| formula | system | theory | remark | isotropic hyperfine coupling constant of ¹⁷⁷Hf [MHz] | ¹⁷⁷Hf dipolar HFC A_dip (A∥ = A_iso + 2A_dip) [MHz] |
|---|---|---|---|---|---|
| monoclinic hafnia | (Ta_Hf–Lu_Hf) defect complex, charge +1, spin 1/2, about C1 symmetry, nucleus: Hf with 7 O at 2.03 to 2.29 Å, 2.14 Å from the atom with the most spin | HSE06 hybrid DFT | the isotropic part lacks core polarization | -18.2 | -0.81 |